DFT-LDA gives ordered CdPbS0.5Se1.5 (#156) a mean high-frequency relative permittivity of 8.543 and a directionally averaged long-wavelength refractive index of 2.923.
SevenNet-0 (machine-learned potential) predicts that Ca3 Pb1 S8 Sr3 (#166) has an E_f of -1.70 eV/atom.